At the r2SCAN+U and HSE06 level, CaCoF6 [R-3] shows a frequency of the strongest IR mode of 623 cm⁻¹, an I_IR of the strongest band of 1010 km/mol, an IR intensity summed over all modes of 2315 km/mol and a highest LO frequency of the IR-active modes of 706 cm⁻¹.
According to r2SCAN+rVV10 and r2SCAN, Tl4CdI6 [P4/mnc] has a frequency of the strongest IR mode of 42 cm⁻¹, an I_IR of the strongest band of 197 km/mol, an IR intensity summed over all modes of 958 km/mol and a highest LO frequency of the IR-active modes of 160 cm⁻¹.